DFT results

According to ωB97M-V/SMD//B3LYP-D4 with 12 explicit outer waters, the displacement of 2 H2O from [Cu(H2O)6]²⁺(aq) by C3H6NO2⁻(aq) to form [Cu(C3H6NO2)(H2O)4]⁺(aq) (ligand, in any protonation state: β-alaninate) (remark: this method missed its lab check; the method's mean absolute error on like measurements is 1.8 log units) has a binding constant expressed as log10 K at 25 °C of 10.8 and a standard-state reaction Gibbs free energy (25 °C) of -61.5 kJ mol⁻¹. According to r2SCAN-D4/SMD//B3LYP-D4 with no outer waters, [Co(H2O)6]³⁺(aq) + C4H4O6²⁻(aq) ⇌ [Co(C4H4O6)(H2O)4]⁺(aq) + 2 H2O (ligand, in any protonation state: L-tartrate) (remark: the same calculation in ωB97M-V/SMD missed its lab check; the method's mean absolute error on like measurements is 8.8 log units) has a binding constant expressed as log10 K at 25 °C of 29.2. At the PBE0-D3(BJ)/SMD//B3LYP-D4 with no outer waters level, the displacement of one H2O from aqueous [Cr(H2O)6]³⁺ by SO4²⁻ to form [Cr(SO4)(H2O)5]⁺ (ligand, in any protonation state: sulfate) (remark: the same calculation in ωB97M-V/SMD missed its lab check; the method's mean absolute error on like measurements is 8.8 log units) shows a binding constant expressed as log10 K at 25 °C of 20.3. According to r2SCAN-D4/SMD//B3LYP-D4 with 12 explicit outer waters, the aqueous equilibrium [V(H2O)6]³⁺ + F⁻ ⇌ [VF(H2O)5]²⁺ + H2O (remark: the same calculation in ωB97M-V/SMD missed its lab check; the method's mean absolute error on like measurements is 1.9 log units) has a binding constant expressed as log10 K at 25 °C of 4.1. At the DLPNO-CCSD(T)/CBS//B3LYP-D4 plus ωB97M-V/SMD solvation with no outer waters level, the displacement of 3 H2O from [Hg(H2O)6]²⁺(aq) by C2H3O2⁻(aq) to form [Hg(C2H3O2)(H2O)3]⁺(aq) (ligand, in any protonation state: acetate) (remark: the same calculation in ωB97M-V/SMD missed its lab check; the method's mean absolute error on like measurements is 9.5 log units) shows a binding constant expressed as log10 K at 25 °C of 14.2. According to ωB97M-V/SMD//B3LYP-D4 with no outer waters, [Cu(H2O)6]²⁺ + SO4²⁻ = [Cu(SO4)(H2O)5] + H2O (aqueous) (ligand, in any protonation state: sulfate) (remark: this method missed its lab check; the method's mean absolute error on like measurements is 8.1 log units) has a binding constant expressed as log10 K at 25 °C of 11.7 and a standard-state reaction Gibbs free energy (25 °C) of -66.9 kJ mol⁻¹. According to PBE0-D3(BJ)/SMD//B3LYP-D4 with 12 explicit outer waters, [Au(H2O)4]³⁺(aq) + C2H4NO2⁻(aq) ⇌ [Au(C2H5NO2)(OH)(H2O)2]²⁺(aq) + H2O (ligand, in any protonation state: glycinate) (remark: the same calculation in ωB97M-V/SMD missed its lab check; the method's mean absolute error on like measurements is 2.2 log units; a structure keeps a stray imaginary mode) has a binding constant expressed as log10 K at 25 °C of 18.8. At the PBE0-D3(BJ)/SMD//B3LYP-D4 with 12 explicit outer waters level, NH3 binding to [Pt(NH3)2(H2O)2]²⁺ in water (giving [Pt(NH3)3(H2O)]²⁺ + H2O) (remark: the same calculation in ωB97M-V/SMD missed its lab check; the method's mean absolute error on like measurements is 2.2 log units) shows a binding constant expressed as log10 K at 25 °C of 9.6. At the LC-ωPBE-D3(BJ)/SMD//B3LYP-D4 with no outer waters level, the displacement of one H2O from aqueous [Co(H2O)6]³⁺ by HPO4²⁻ to form [Co(HPO4)(H2O)5]⁺ (ligand, in any protonation state: phosphate) (remark: the same calculation in ωB97M-V/SMD missed its lab check; the method's mean absolute error on like measurements is 8.8 log units) shows a binding constant expressed as log10 K at 25 °C of 27.1. At the PBE0-D3(BJ)/SMD//B3LYP-D4 with no outer waters level, the aqueous equilibrium [Ru(H2O)6]²⁺ + C6H4N3⁻ ⇌ [Ru(C6H4N3)(H2O)5]⁺ + H2O (ligand, in any protonation state: benzotriazole) (remark: the same calculation in ωB97M-V/SMD missed its lab check; the method's mean absolute error on like measurements is 8.8 log units) shows a binding constant expressed as log10 K at 25 °C of 19.2. At the ωB97M-V/SMD//B3LYP-D4 with 12 explicit outer waters level, NH3 binding to [Pb(NH3)3(H2O)2]²⁺ in water (giving [Pb(NH3)4(H2O)]²⁺ + H2O) (remark: this method missed its lab check; the method's mean absolute error on like measurements is 1.8 log units) shows a binding constant expressed as log10 K at 25 °C of 1.2 and a standard-state reaction Gibbs free energy (25 °C) of -6.8 kJ mol⁻¹. At the r2SCAN-D4/SMD//B3LYP-D4 with no outer waters level, the reaction of aqueous [BiF2(H2O)5]⁺ with F⁻ yielding dissolved [BiF3(H2O)2] plus 3 H2O (remark: the same calculation in ωB97M-V/SMD missed its lab check; the method's mean absolute error on like measurements is 8.8 log units) shows a binding constant expressed as log10 K at 25 °C of 20.3.